DFT results

tetragonal copper thiophosphate (space group I-42m)
functional: DFT (r2SCAN)
formation enthalpy: -0.36 eV atom⁻¹

rhombohedral ScWN<sub>3</sub> (space group R3c)
functional: DFT (r2SCAN)
formation enthalpy: -1.10 eV atom⁻¹

tetragonal MgGa<sub>2</sub>GeP<sub>4</sub> (space group I-42m)
functional: hybrid DFT (HSE06)
formation enthalpy: -0.44 eV atom⁻¹

rhombohedral TiNb<sub>2</sub>Te<sub>6</sub> (space group R-3)
functional: vdW-DF-cx
formation enthalpy: -0.52 eV atom⁻¹